DFT results

Bi3SbO7 (Cmcm), carriers: electrons by HSE → minimum vertical CB to CB+1 spacing near the CBM (non-SOC HSE06, up to 5 eV) 0.00 eV
Li2SbF5 (Cm), carriers: electrons by HSE → minimum vertical CB to CB+1 spacing near the CBM (non-SOC HSE06, up to 5 eV) 0.61 eV